Simulation summary

| crystal | case | functional | remark | C_Q(⁷¹Ga) [MHz] | EFG tensor asymmetry |
|---|---|---|---|---|---|
| amorphous InGaZnO4 quenched at 270 K/ps | Ga atom (bonded to 4 O; 3.78 Å from the defect) at an O vacancy (charge +2; the missing O was bonded to 1 In, 1 Ga and 1 Zn; nearest metals Zn at 2.0 Å, In at 2.3 Å, Ga at 2.5 Å, Zn at 3.1 Å and In at 3.3 Å) | DFT (r2SCAN) | such values missed their lab check; a learned potential made the glass; the sign means little, as η is near 1 | -8.2 | 0.92 |